First-principles data

## O interstitial close to the Si(110)/SiO2 interface, 1.7 Å into the Si from interface 1, bonded to 2 Si at charge 0, bonded to 2 Si at charge -2
HSE06 results
remark: one site in one model; one charge is only metastable; its rebonding leaves an atom further out short of a bond; the defect moves or rebonds away from this site; its depth differs with its charge; this method missed its lab check; includes rebonding
vertical (Franck–Condon) transition level from charge state -1 to 0, above E_V of Si: 0.17 eV
relaxation energy after the vertical transition from charge -1 to 0: 3.75 eV
mass-weighted displacement ΔQ between charge states 0 and -1: 13.6 amu^½ Å